Simulation summary

Compound; Symmetry; Theory; Electron effective mass [m_0]
rhombohedral WNa3O3F3; R3, no. 146; HSE; 2.30
tetragonal ordered Cs1.5K0.5S; P-4m2, no. 115; r2SCAN-L; 0.38